Within MACE-MPA-0 (machine-learned potential), SiGe3C6 (Cm) is found to have a ΔE_f of 0.56 eV atom⁻¹.
Within HSE06, rhenium at the hafnium position in tetragonal HfO2 (1 of 16 replaced) (remark: doubtful: two programs disagree under PBEsol) is found to have an energy of substitution of 8.28 eV.
Arsenic at the selenium position (site 3 of 8) in Zr2SnPtSe8 (P3m1, No. 156) (1 of 32 replaced) was studied in r2SCAN+D3(BJ), where its lattice parameter along the a axis equals 3.777 angstrom, its cell length c equals 23.61 angstrom, its average distance from the dopant site to its 3 nearest neighbors equals 2.645 angstrom and its per-atom volume change ΔV/V_0 equals -1.188 %.
Lithium at the gold position (next to 12 Pd) in Pd8Au3 (C2/m, No. 12) (1 of 9 replaced) was studied in HSE06 (remark: doubtful: the cells may differ in a second way, such as a distortion that only some of them made, so their differences needn't come from the stated change), where its DOS within ~0.4 eV of E_F equals 0.848 states/eV per atom.